| formula | symmetry | case | theory | result | experiment |
|---|---|---|---|---|---|
| NiCuTe | F-43m | under biaxial strain of -2% in the (001) plane | r²SCAN | mass density 8.463 g/cm3; mean nearest-neighbour distance 2.517 Å; shortest Ni nearest-neighbour distance 2.517 Å; distance from nickel to the furthest atom in its first coordination sphere 2.517 Å; out-of-plane strain normal to (001) 3.279 % | - |
| Ba4SrN2S2 | C2/m | - | HSE | CBM effective mass 0.35 m₀ | - |
| Ca3SnF2 | Cmcm | - | PET-MAD-S 1.6 (machine-learned potential) | lowest Γ-point phonon frequency excluding acoustic modes (imaginary reported as negative) 55.52 cm-1 | - |
| TiMoS2Te2 | P-6m2 | - | r2SCAN+rVV10+SOC | theoretical bandgap energy 0.00 eV | - |
| V2CSn MAX phase | - | - | PET-OMat-S (machine-learned potential) | cell volume per atom 13.6 A^3/atom | - |
| ordered Hf0.5Ti1.5Ge | I4mm | - | r²SCAN | mean density of states in a window of roughly ±0.2 eV centred on E_F 0.908 states/eV per atom | - |
| HfSc3Ga4Sb4 | I4mm | - | r²SCAN | lattice parameter a 5.701 Å; length of lattice vector c 16.18 Å; mass density 6.815 g/cm3; mean nearest-neighbour distance 2.860 Å; mean interatomic distance between scandium and its 9 nearest neighbouring atoms 2.999 Å | - |
| TaAu5 | C2/m | at 6 GPa | LDA | cell volume per atom 16.3 A^3/atom | - |
| Hf2PtS5Se | P3m1 | uniaxially strained by +1% along [1-100] | r2SCAN+D3(BJ)-ATM | cell volume per atom 21.9 A^3/atom | - |
| zinc carbodiimide | R-3m | - | GGA-PBEsol | highest Γ-point phonon frequency of the simulation cell 2073 cm-1 | - |
| magnesium metasilicate post-perovskite | - | - | HSE | lattice parameter a 2.679 Å; lattice constant b 9.085 Å; length of lattice vector c 6.646 Å; mass density 4.122 g/cm3; mean nearest-neighbour distance 1.839 Å; mean interatomic distance between silicon and its 6 nearest neighbouring atoms 1.795 Å | MgSiO3 (phase not stated): density = 3.19 g/cm³ (monoclinic) |
| BaPtS | P6_3/mmc | - | PET-OMAD-S (machine-learned potential) | lowest Γ-point phonon frequency excluding acoustic modes (imaginary reported as negative) 55.40 cm-1 | - |